Formula; System; Functional; Remark; Quadrupole coupling C_Q of ²H [MHz]; Field-gradient asymmetry η
low-density amorphous InGaZnO4 (5.53 g/cm³); "H atom (of a hydroxyl; nearest O at 0.981 and 1.83 Å; its O has Zn at 1.93 Å (which has 4 O), Ga at 1.96 Å (5 O)) at interstitial H (charge -1; as a hydroxyl; nearest metals Ga at 2.4 Å, Zn at 2.5 Å, Zn at 2.5 Å, Zn at 2.9 Å and Ga at 3.1 Å)"; r2SCAN meta-GGA; "such values missed their lab check, which had only other elements; a learned potential made the glass; it may ionize in a larger cell; metals trap two of the electrons, and in HSE06 such forms are almost never as stable as charge +1; includes a lasting rearrangement of the glass"; 0.238; 0.06